ZnP (Pbca, no. 61)
functional: r²SCAN + spin-orbit coupling
SOC-corrected r2SCAN band gap: 1.06 eV